Calculated properties

A (010)-oriented surface of NaLaNi₂O₄ (space group Amm2) (3.6 Å thick) was studied in DFT (PBE), where its work function equals 2.6 eV. Within r2SCAN meta-GGA, a (010)-oriented surface of Sc₄AlN₅ (space group Immm) (6.7 Å thick) is found to have an EA of 2.9 eV. A (010)-oriented surface of TaNbP₄ (space group Cm) (9.7 Å thick) was studied in DFT (PBEsol), where its calculated bandgap energy equals 0.0 eV. Within revPBE, a (110)-oriented surface of L21 MnCo₂Si (7.8 Å thick) (remark: doubtful: it includes the strain energy of another functional's geometry) is found to have a surface energy σ of 1.9 J/m².